DFT results

Ru(0001), with a quarter layer of O in hcp hollows (2×2), Cl atom (in Cl4W; bonded to W, and to 2 Ru of the surface; Cl-W 2.57 Å, Cl-surface Ru 2.51 to 2.62 Å) of reacted WCl6 (split into Cl4W (on O and Ru) and 2 × Cl (on Ru)), coverage 0.99 per nm² / r²SCAN+rVV10 (remark: other products may be lower) / perpendicular height above the outermost heavy atom of the adsorbate-free substrate: 1.0 angstrom
clean (001)-oriented monoclinic HfO$_2$ surface, Cl atom (bonded to Al, and to 2 Hf of the surface; Cl-Al 2.26 Å, Cl-surface Hf 2.63 to 3.06 Å) of intact adsorbed AlCl3, coverage 0.95 per nm² / r²SCAN+rVV10 (remark: the surface is metastable, as it has a lower form; at best metastable, as a reacted form is lower) / perpendicular height above the outermost heavy atom of the adsorbate-free substrate: 1.2 angstrom
hydroxylated monoclinic ZrO2(-111), with 4.5 bridging OH per nm², N atom (bonded to 2 C and Ti, and to Zr of the surface; N-C 1.47 Å, N-Ti 2.05 Å, N-surface Zr 2.38 Å) of intact adsorbed Ti(NMe2)4, coverage 0.75 per nm² / r²SCAN+rVV10 (remark: a bond of the surface opens) / perpendicular height above the outermost heavy atom of the adsorbate-free substrate: 0.9 angstrom
clean Ir(111) surface, C atom (bonded to O and 2 C, and to Ir of the surface; C-O 1.40 Å, C-C 1.44 to 1.50 Å, C-surface Ir 2.19 Å) of intact adsorbed Ir(acac)3, coverage 0.63 per nm² / r²SCAN+rVV10 / perpendicular height above the outermost heavy atom of the adsorbate-free substrate: 2.2 angstrom